Computed values

r²SCANh predicts that tetragonal Na2 O4 Sr1 Ti1 [#121] has a net magnetic moment of 0.00 μB per atom.